ordered GaP<sub>0.5</sub>As<sub>0.5</sub> (space group Pmc2<sub>1</sub>, #26); MACE-MPA-0 (machine-learned potential); bulk modulus B: 78 GPa
InFe<sub>7</sub>N<sub>2</sub> (space group Fm-3m, #225); PBEsol+DMFT; maximum dynamically screened moment of a d shell in the paramagnetic state: 2.804 μ_B; largest unscreened (instantaneous) d-shell local moment: 2.943 μ_B
Sb<sub>6</sub>STe<sub>8</sub>, neutral antisite sulfur on the antimony sublattice (site 3 of 3) in a sheet, 30-atom host supercell, chemical potentials taken from the elemental phases; LDA (remark: doubtful: it includes the strain energy of another functional's geometry); defect formation energy: 1.6 eV
La<sub>4</sub>As<sub>2</sub>SbP (space group P4/mmm, #123); PET-MAD-S 1.6 (machine-learned potential); volume: 30 Å^3/atom
Ta<sub>2</sub>ThO<sub>7</sub> (space group P-1, #2); r²SCAN; a: 3.887 Å; lattice constant b: 7.983 Å; cell parameter along the c axis: 8.356 Å
SrH2S2 (space group P-3m1), sheet, 2 layers; HSE06+D3 (remark: doubtful: two programs disagree under rVV10); m<sub>e</sub>*: 0.46 mₑ
Co2GaAl (space group Fm-3m), (110) surface, 4.0 Å film; r²SCAN (remark: doubtful: the cells may be in different spin or electronic states, so their differences needn't come from the stated change); work function φ: 4.5 eV
Cu<sub>2</sub>Ag<sub>7</sub>(100) slab (space group P-1, #2), 9.3 Å thick film; r2SCAN+SOC; near-Fermi-level density of states (DOS, window half-width ≈ 0.2 eV): 0.259 states/eV per atom